(100)-oriented Ag2Al surface (C2/c), 7.1 Å slab; PBEsol; computed electronic band gap: 0.00 eV